Computed values

Formula & Case & Method & Remark & Arrhenius activation energy of the gaseous product's desorption step, 400 °C [eV] & log10 of the pre-exponential factor for product desorption in s⁻¹ at 400 °C & Base-10 logarithm of the product desorption rate constant in s⁻¹ at 400 °C \\
\hline
a-Al$_{2}$O$_{3}$ with a surface OH coverage of 7.2 per nm² & reaction O-H* + MoO2Cl2 → O-MoO2Cl* + HCl at a full inhibitor layer of butyltrihydroxysilane (bound by Si(nBu)(OH)3 + OH* → SiC4H11O3* + H2O; 3.6 per nm²), less one molecule per cell,, 1.11 nm² periodic slab, gas held at 10 Pa & transition-state theory on r2SCAN+rVV10 & not checked against measurements; one patch of a glass that a learned potential made; the separated products may be too high; the slab has a lower form; with estimated vibrations & 0.34 & 15.1 & 12.5 \\